Calculated properties

Within r2SCAN+U, Ca₄MgNi₃Si₈O₂₄ in C2 is found to have a mean Bader basin volume (Ca) of 11.6 Å³, a mean Bader basin volume (Mg) of 4.5 Å³, a mean Bader basin volume (Ni) of 8.7 Å³, a mean Bader basin volume (Si) of 2.8 Å³ and a mean Bader basin volume (O) of 14.1 Å³. Y₂Cu₃Zn₂ in C2/m was studied in r2SCAN, where its volume equals 17.6 Å³ per atom. C₂₀H₂₀CoN₂O₈ in P1̄ was studied in r2SCAN+rVV10, where its electron mass within layers equals 3.9 m_e, its electron density of states mass equals 5.0 m_e, its effective density of conduction states at 300 K equals 2.8e+20 per cm³, its distance to the next conduction band of its spin equals 0.11 eV, its hole density of states mass equals 17 m_e and its effective density of valence states at 300 K equals 1.7e+21 per cm³. LaY₂Mg₃Pt₃ in Amm2 was studied in r2SCAN, where its wavelength (dip in reflectance) equals 390 nm and its reflectance (dip in reflectance) equals 37 %. MoNi2Pt2 in C2/m was studied in r2SCAN, where its mean Bader basin volume (Mo) equals 12.4 Å³, its mean Bader basin volume (Ni) equals 10.6 Å³ and its mean Bader basin volume (Pt) equals 16.6 Å³. TlSrNbS4 in P21/m was studied in r2SCAN+rVV10, where its distance to the next valence band equals 0.01 eV. Within r2SCAN+rVV10, AsSe in P-3m1 is found to have an interband ε2 (3 eV) of 27 and an interband ε2 (5 eV) of 4.5. NiIr₃ in C2/m was studied in r2SCAN, where its unscreened plasma energy of free electrons equals 6.47 eV, its least unscreened plasma energy over polarisations equals 4.31 eV, its plasmonic quality −ε1/ε2 at 633 nm equals 0.69, its sunlight absorbed by an opaque piece equals 22 %, its daylight through a 10 nm film equals 10 % and its width of hyperbolic range equals 0.00 eV. BaAuIn2 in Cmcm was studied in r2SCAN, where its field gradient Vzz (Ba) equals 10.2 ×10²¹ V/m², its field gradient's asymmetry (Ba) equals 0.69, its quadrupole coupling size (Ba) equals 58.2 MHz, its highest NQR line (Ba) equals 31.3 MHz, its field gradient Vzz (In) equals 6.63 ×10²¹ V/m² and its field gradient's asymmetry (In) equals 0.57. Tl₂Pt(IO₃)₆ in R3̄ was studied in r2SCAN, where its volume equals 16.0 Å³ per atom. Within r2SCAN+rVV10 shifted to the HSE06 gap, Sb₂TeS₂ in C2/m is found to have a refractive index at long wavelengths of 3.63, an electronic permittivity of 13.2, a refractive index at 589 nm of 4.37, a birefringence at long wavelengths of 1.007, a birefringence at 589 nm of 1.536 and an onset of direct absorption at 1 per μm of 0.94 eV. MnHf(SO₄)₃ in R3c was studied in r2SCAN+U shifted to the HSE06 gap, where its onset of direct absorption at 1 per μm equals 5.56 eV, its calculated onset above band gap equals 0.02 eV, its onset of direct absorption at 10 per μm equals 6.83 eV, its direct absorption at 589 nm equals 0.00 per μm and its efficiency of an ideal solar cell 0.5 μm thick by direct absorption equals 0.0 %. Within r2SCAN+rVV10 shifted to the HSE06 gap, CsTl₂LaCl₆ in R3 is found to have an onset of direct absorption at 1 per μm of 5.39 eV, a calculated onset above band gap of 0.26 eV, an onset of direct absorption at 10 per μm of 5.62 eV, a direct absorption at 589 nm of 0.00 per μm and an efficiency of an ideal solar cell 0.5 μm thick by direct absorption of 0.0 %. Within r2SCAN, Ba₄NiAu in C2/c is found to have a states at Fermi level with spin-orbit coupling of 0.85 per eV per atom. C₄H₁₁N₉O₈ in P1̄ was studied in r2SCAN+rVV10, where its calculated band gap equals 2.26 eV. K2MnSn3O8 in R3m was studied in r2SCAN+U, where its volume equals 16.3 Å³ per atom. LiHg₂Cl₅ in P1 was studied in r2SCAN+rVV10, where its electron effective mass equals 0.76 electron masses. Within r2SCAN+rVV10 shifted to the HSE06 gap, Ag(O₂)₂F in C2/m is found to have a refractive index at long wavelengths of 1.89, an electronic permittivity of 3.57, a refractive index at 589 nm of 2.11, a birefringence at long wavelengths of 0.293, a birefringence at 589 nm of 0.382 and an onset of direct absorption at 1 per μm of 2.49 eV. Within r2SCAN+rVV10, Fr₂CuCl₅ in I4mm is found to have a formation energy of -1.48 eV per atom. KPaV₂O₈ in P3̄m1 was studied in r2SCAN, where its formation energy equals -2.92 eV per atom. Within r2SCAN+rVV10, Y₅InTe₄ in I4/m is found to have a volume of 29.2 Å³ per atom. PdAsS in Pca2₁ was studied in r2SCAN, where its mean Bader basin volume (Pd) equals 16.5 Å³, its mean Bader basin volume (As) equals 17.8 Å³ and its mean Bader basin volume (S) equals 19.5 Å³. TiSnS₃ in Pnma was studied in r2SCAN+rVV10, where its energy above hull equals 0.0 meV/atom, its cohesive energy equals 4.64 eV/atom, its density equals 4.06 g/cm³ and its formation energy with spin-orbit coupling equals -1.114 eV/atom. Within HSE06, SrBiCoRuO₆ in Pc is found to have a calculated least direct gap of 2.23 eV.